Computed values

lead(II) selenite, isolated sheet by PBE -> formation energy from the elements -0.95 eV/atom